| formula | symmetry | case | theory | result |
|---|---|---|---|---|
| titanium triselenide | P2_1/m | - | r2SCAN+rVV10 | bulk-to-shear modulus ratio 1.69; longitudinal speed of sound 3.56 km/s; S-wave velocity V_S 2.05 km/s; mean sound velocity v_m 2.27 km/s; Debye temperature θ_D 243 K; minimum phonon thermal conductivity 0.55 W m⁻¹ K⁻¹ |
| Li2InI3 | C2/m | - | r2SCAN+rVV10 | enthalpy of formation -1.03 eV atom⁻¹ |
| YIrAs | I4_1md | - | r²SCAN | N(E_F) with SOC 0.44 per eV per atom |
| Mg5Pd2ZnIn2 | P4/mbm | - | r²SCAN | L* value 92; a* value 0.00; colour coordinate b* 2; CIELAB chroma 2 |
| PdIr2O6 | P321 | - | HSE | calculated energy gap 1.05 eV |
| Ti4InC2S | P-6m2 | - | r²SCAN | d_NN(Ti–C) 2.12 Å; d_NN(Ti–S) 2.50 Å; d_NN(Ti–In) 3.02 Å |
| Mg2MoB6 | P6/mmm | - | r²SCAN | 4d orbital population per Mo atom (occupied states) 5.1; occupied Mo 4d band center relative to the Fermi level -3.41 eV; 2p orbital population per B atom (occupied states) 2.8; occupied B 2p band center relative to the Fermi level -4.63 eV |
| IrCuAu | P4/nmm | - | r²SCAN | unscreened free-electron (Drude) plasma energy 5.34 eV; lowest bare plasma energy over all polarisations 4.14 eV; Q_LSP (−ε′/ε″) at 633 nm 0.55; solar absorptance α_s (opaque) 30 %; luminous transmittance of a 10 nm thick film 16 %; spectral width of the hyperbolic regime 0.00 eV |
| ScHf4S8 | R-3m | - | r²SCAN | mean net atomic charge of Sc from Bader analysis 1.76 e; mean net atomic charge of Hf from Bader analysis 2.08 e; mean net atomic charge of S from Bader analysis -1.26 e |
| YCu3Pd4O12 | Im-3 | - | r2SCAN+U | main component V_zz of the EFG tensor at Y 0.00 ×10²¹ V/m²; main component V_zz of the EFG tensor at Cu -7.31 ×10²¹ V/m²; (V_xx − V_yy)/V_zz at the Cu site 0.53; absolute value of the nuclear quadrupole coupling constant of copper 38.9 MHz; highest zero-field quadrupole resonance frequency of the Cu nuclei 20.3 MHz; main component V_zz of the EFG tensor at O -12.6 ×10²¹ V/m² |
| Na3Pd5F12 | C2/m | - | r²SCAN | d_NN(Pd–F) 1.97 Å; d_NN(Na–F) 2.25 Å |
| LiNiGa | P6_3/mmc | - | r²SCAN | spectral width of the hyperbolic regime 0.00 eV; average interband contribution to Im(ε) in the 800–2500 nm range 23 |
| NaYbAs2O7 | C2 | - | r²SCAN | 5d orbital population per Yb atom (occupied states) 1.2; normalized first moment of the occupied Yb 5d projected density of states about the VBM -3.23 eV; 4f orbital population per Yb atom (occupied states) 13; normalized first moment of the occupied Yb 4f projected density of states about the VBM -1.25 eV; 4s orbital population per As atom (occupied states) 0.5; normalized first moment of the occupied As 4s projected density of states about the VBM -8.78 eV |
| Sc4SnBiTe2 | P2/m | - | r2SCAN+rVV10 | Sc-3d N(E_F) per eV per Sc atom 0.51; Sn-5s N(E_F) per eV per Sn atom 0.002; Sn-5p N(E_F) per eV per Sn atom 0.081; Bi-6s N(E_F) per eV per Bi atom 0.002; Bi-6p N(E_F) per eV per Bi atom 0.064; Te-5s N(E_F) per eV per Te atom 0.002 |
| C3H10N10O2 | P-1 | - | r2SCAN+rVV10 shifted to the HSE06 gap | 589 nm refractive index along an indicatrix axis inclined at 27° to a 1.49; principal refractive index at 589 nm (33° from b) 1.84; refractive index at 589 nm at 42° to the c axis 1.98 |
| ZrPd15Sn4 | P4/mmm | 119Sn Mössbauer spectrum | r²SCAN | average isomer shift relative to CaSnO3 or SnO2 1.71 mm/s |
| TiTa2W | P4/mmm | - | r²SCAN | modulus of elasticity in shear 71.6 GPa; modulus of elasticity 192 GPa; Poisson ratio (ν) 0.34; density ρ 14.4 g/cc; bulk modulus 198 GPa; universal elastic anisotropy index 0.01 |
| KCuZrTe3 | P2_1/m | - | r2SCAN+rVV10 | main component V_zz of the EFG tensor at K 0.78 ×10²¹ V/m²; (V_xx − V_yy)/V_zz at the K site 0.97; absolute value of the nuclear quadrupole coupling constant of potassium 1.14 MHz; highest zero-field quadrupole resonance frequency of the K nuclei 0.655 MHz; main component V_zz of the EFG tensor at Cu 1.76 ×10²¹ V/m²; (V_xx − V_yy)/V_zz at the Cu site 0.03 |
| Ag2Cl2F | Cc | - | r²SCAN | mean Bader atomic volume of silver 17.7 Å^3; mean Bader atomic volume of chlorine 25.0 Å^3; mean Bader atomic volume of fluorine 15.1 Å^3 |
| Zr5Co2Bi2 | Cmce | - | r²SCAN | mean net atomic charge of Zr from Bader analysis 1.32 e; mean net atomic charge of Co from Bader analysis -1.98 e; mean net atomic charge of Bi from Bader analysis -1.33 e |
| MgV2O4 | C2/c | - | r2SCAN+U | enthalpy of formation -2.64 eV atom⁻¹ |
| Mg3AgAu2 | P4/mmm | - | r²SCAN | calculated energy gap 0.00 eV |
| La4GeBiN | Cmcm | - | r2SCAN+rVV10 | absolute value of the nuclear quadrupole coupling constant of bismuth 110 MHz; highest zero-field quadrupole resonance frequency of the Bi nuclei 18.3 MHz; main component V_zz of the EFG tensor at N 2.76 ×10²¹ V/m²; (V_xx − V_yy)/V_zz at the N site 0.13; absolute value of the nuclear quadrupole coupling constant of nitrogen 1.36 MHz; highest zero-field quadrupole resonance frequency of the N nuclei 1.07 MHz |
| Zr4N3 | C2/m | - | r²SCAN | d_NN(Zr–N) 2.25 Å |